Computed values

Within ωB97M-V/SMD//B3LYP-D4, the second transition state in the aqueous oxidation of the Si-Ge bond of Si(OH)-Ge at a corner of a ten-atom cage cut from silicon and capped with H, as on a (111) face, with Si elsewhere (a cluster model of SiGe) by HO2⁻ (3 further explicit waters, etchant at 1 mol/L, multistep oxidation; at this point: Ge-O forms, Si-Ge breaks and O-O breaks) is found to have a Si–Ge(leaving group) Wiberg bond index of 0.47, a central Si atomic charge (IAO) of 0.89 e and an IAO-derived partial atomic charge on the Ge being displaced of -0.11 e.

the second transition state in the aqueous oxidation of the Si-Ge bond of Si(GeH3)(SiH3)(OH)-GeH3 (a cluster model of SiGe) by peracetic acid (3 further explicit waters, etchant at 1 mol/L, multistep oxidation; at this point: Ge-O forms, Si-Ge breaks and O-O breaks) was studied in ωB97M-V/SMD//B3LYP-D4, where its Si–Ge(leaving group) Wiberg bond index equals 0.77, its central Si atomic charge (IAO) equals 0.83 e and its IAO-derived partial atomic charge on the Ge being displaced equals 0.17 e.

the first transition state in the aqueous oxidation of the Si-Ge bond of SiH2-Ge on an edge of a ten-atom cage cut from silicon and capped with H, as on a (100) face, with Si elsewhere (a cluster model of SiGe) by H2O2 (3 further explicit waters, etchant at 1 mol/L, multistep oxidation; at this point: Si-O forms and 2 H transfers) was studied in ωB97M-V/SMD//B3LYP-D4, where its Si–Ge(leaving group) Wiberg bond index equals 0.73, its central Si atomic charge (IAO) equals 0.53 e, its IAO-derived partial atomic charge on the Ge being displaced equals -0.23 e and its Wiberg bond index of the forming Si–O bond equals 0.34.

the first intermediate in the aqueous cleavage of the Si-Ge bond of SiH2-Ge on an edge of a ten-atom cage cut from silicon and capped with H, as on a (100) face, with Si elsewhere (a cluster model of SiGe) by F⁻ (3 further explicit waters, etchant at 1 mol/L, associative path; at this point: adduct) was studied in ωB97M-V/SMD//B3LYP-D4, where its Si–Ge(leaving group) Wiberg bond index equals 0.73, its central Si atomic charge (IAO) equals 0.59 e, its IAO-derived partial atomic charge on the Ge being displaced equals -0.23 e and its Si–F Wiberg index for the newly created bond equals 0.29.

the first transition state in the aqueous cleavage of the Si-Ge bond of Si(OH)3-Ge(SiH3)3 (a cluster model of SiGe) by OH⁻ (3 further explicit waters, etchant at 1 mol/L, associative path; at this point: Si-O forms and H transfer) was studied in ωB97M-V/SMD//B3LYP-D4, where its Si–Ge(leaving group) Wiberg bond index equals 0.83, its central Si atomic charge (IAO) equals 1.59 e, its IAO-derived partial atomic charge on the Ge being displaced equals -0.37 e and its Wiberg bond index of the forming Si–O bond equals 0.22.

Within ωB97M-V/SMD//B3LYP-D4, TS2 for the aqueous H2O2 oxidation of the Si-Ge bond in the Si(GeH3)(OH)2-GeH3 cluster model of SiGe (4 further explicit waters, etchant at 1 mol/L, multistep oxidation; at this point: Ge-O forms, Si-Ge breaks, O-O breaks and 2 H transfers) is found to have a Si–Ge(leaving group) Wiberg bond index of 0.63, a central Si atomic charge (IAO) of 1.29 e and an IAO-derived partial atomic charge on the Ge being displaced of 0.08 e.

TS2 for the aqueous H2SO5 oxidation of the Si-Ge bond in the Si(OH)3-GeH3 cluster model of SiGe (3 further explicit waters, etchant at 1 mol/L, its parts already together, multistep oxidation; at this point: Ge-O forms, Si-Ge breaks, O-O breaks and 2 H transfers) was studied in ωB97M-V/SMD//B3LYP-D4, where its Si–Ge(leaving group) Wiberg bond index equals 0.69, its central Si atomic charge (IAO) equals 1.61 e and its IAO-derived partial atomic charge on the Ge being displaced equals 0.18 e.